DFT results

Formula, Symmetry, Functional, Remark, Total-energy difference E − E_I41md [meV per atom]
cubic NbP, F-43m, PET-OMat-S (machine-learned potential), -, 914.8
cubic TaAs, F-43m, PW91, doubtful: it includes the strain energy of another functional's geometry, 1022
WC-type NbN, -, rSCAN, doubtful: it includes the strain energy of another functional's geometry, -33.78